Relaxed structures from a DFT study of Al(CH3)2Cl adsorbed on Al/Sc-terminated Al3Sc(111) precovered with 3.0 (Cp) per nm²

They can include metastable forms and reference structures, such as a clean host or a free molecule. Learned potentials proposed many of the starting structures, and made any amorphous part.

A slab (Al84C30H30Sc28), relaxed in rev-vdW-DF2 with the first 56 atoms held:
172
Lattice="15.3199 0 0 -7.66 13.2674 0 0 0 27.5" pbc="T T F"
Sc 0 0 6
Al 7.66 0 6
Al 2.736 0.948 6
Al 10.396 0.948 6
Sc 5.471 1.895 6
Al 13.131 1.895 6
Al 0.547 2.843 6
Al 8.207 2.843 6
Al 3.283 3.791 6
Sc 10.943 3.791 6
Al -1.641 4.738 6
Al 6.019 4.738 6
Sc 1.094 5.686 6
Al 8.754 5.686 6
Al -3.83 6.634 6
Al 3.83 6.634 6
Al -1.094 7.581 6
Sc 6.566 7.581 6
Al 1.641 8.529 6
Al 9.301 8.529 6
Sc -3.283 9.477 6
Al 4.377 9.477 6
Al -0.547 10.424 6
Al 7.113 10.424 6
Al -5.471 11.372 6
Sc 2.189 11.372 6
Al -2.736 12.32 6
Al 4.924 12.32 6
Al 6.019 0.316 8.364
Al 13.678 0.316 8.364
Al 1.094 1.264 8.364
Sc 8.754 1.264 8.364
Al 3.83 2.211 8.364
Al 11.49 2.211 8.364
Sc -1.094 3.159 8.364
Al 6.566 3.159 8.364
Al 1.641 4.107 8.364
Al 9.301 4.107 8.364
Sc 4.377 5.054 8.364
Al 12.037 5.054 8.364
Al -0.547 6.002 8.364
Al 7.113 6.002 8.364
Al 2.189 6.95 8.364
Sc 9.848 6.95 8.364
Al -2.736 7.897 8.364
Al 4.924 7.897 8.364
Sc 0 8.845 8.364
Al 7.66 8.845 8.364
Al -4.924 9.793 8.364
Al 2.736 9.793 8.364
Al -2.189 10.74 8.364
Sc 5.471 10.74 8.364
Al 0.547 11.688 8.364
Al 8.207 11.688 8.364
Sc -4.377 12.636 8.364
Al 3.283 12.636 8.364
Sc 12.038 0.627 10.701
Al 7.149 1.59 10.739
Sc 2.197 2.506 10.721
Sc 7.668 4.446 10.735
Sc -2.185 6.307 10.69
Sc 3.263 8.215 10.721
Sc 8.743 10.12 10.687
Sc -1.077 12.027 10.693
Al 4.361 0.577 10.76
Al -0.543 1.563 10.805
Al 9.856 2.566 10.785
Al 4.907 3.518 10.755
Al 12.557 3.468 10.792
Al 0.017 4.431 10.799
Al 2.704 5.363 10.792
Al 10.413 5.394 10.838
Al 5.476 6.325 10.829
Al 0.524 7.268 10.849
Al 8.201 7.306 10.82
Al -4.368 8.252 10.825
Al 6.013 9.14 10.791
Al -1.66 9.179 10.801
Al 1.072 10.126 10.838
Al -3.793 11.032 10.794
Al 3.805 11.065 10.792
Al 6.584 12.015 10.796
Al -6.005 12.93 10.848
Al 1.646 12.952 10.813
Al 10.345 1.039 13.028
Sc 5.468 1.886 13.039
Al 0.481 2.836 13.046
Al -1.65 4.665 13.007
Al 3.781 6.542 13.037
Al 7.051 10.397 13.024
Al 4.975 12.277 13.048
Al 7.621 0.093 13.094
Al 2.847 0.9 13.134
Al 13.154 1.927 13.106
Al 8.156 2.798 13.142
Al 5.96 4.67 13.147
Al 8.781 5.823 13.059
Al -3.817 6.801 13.115
Al -1.188 7.701 13.118
Al 1.55 8.581 13.11
Al 4.378 9.559 13.054
Al -0.658 10.387 13.13
Al -5.3 11.267 13.091
Al 3.334 3.77 13.17
Al 9.379 8.564 13.201
Al -2.719 12.292 13.272
Sc 10.901 3.856 13.602
Sc 1.045 5.68 13.605
Sc 6.486 7.566 13.625
Sc 2.17 11.446 13.59
Sc -7.604 13.238 13.575
Sc -3.259 9.489 14.363
H 9.026 0.59 15.671
C 10.011 4.933 15.721
H -1.398 5.673 15.723
C -0.315 5.661 15.726
H 4.696 5.782 15.728
H 9.313 5.763 15.737
C 5.419 6.593 15.732
C 5.131 7.983 15.734
H 4.14 8.427 15.721
H 8.205 10.839 15.675
C 8.054 11.916 15.692
C 3.102 12.438 15.741
H -5.165 12.697 15.686
C 1.74 12.837 15.685
C -6.234 12.893 15.685
C 0.821 0.902 15.814
H 0.136 3.481 15.835
C 9.694 3.552 15.826
C 0.502 4.501 15.788
C 11.423 5.065 15.755
H -3.366 6.012 15.78
C 0.529 6.798 15.812
H -0.149 11.669 15.83
C 0.937 11.672 15.784
C 6.813 12.591 15.849
H 3.963 13.101 15.756
C 14.735 0.714 15.922
H 1.367 1.836 15.915
C 10.917 2.834 15.924
H 8.695 3.13 15.924
C 11.983 3.768 15.888
C 1.852 4.919 15.899
C 1.868 6.341 15.91
C 6.821 6.436 15.872
H 0.192 7.829 15.867
C 6.356 8.685 15.894
C 1.804 10.552 15.926
C 3.139 11.028 15.9
H 13.037 3.539 16.013
H 2.713 4.268 16.032
H 7.325 5.481 15.985
C 7.401 7.731 15.977
H 6.456 9.759 16.01
H 5.845 12.114 15.969
H 13.994 1.489 16.098
H 11.016 1.769 16.1
H 2.74 6.965 16.071
H 8.451 7.957 16.146
H 1.501 9.523 16.102
H 4.037 10.439 16.055
C -2.028 9.725 16.523
H -0.961 9.921 16.547
C -3.063 10.697 16.53
H -2.928 11.776 16.539
H -2.092 7.501 16.617
H 10.55 7.817 16.633
C -2.628 8.443 16.552
C -4.035 8.615 16.572
C -4.304 10.008 16.563
H -5.285 10.467 16.624
